1. NiCoO<sub>2</sub> [R-3m]: PBEsol+DMFT largest long-lived d-shell local moment in the paramagnetic state 0.522 Bohr magnetons, largest instantaneous d-electron local moment 1.091 Bohr magnetons, QP mass enhancement 2.850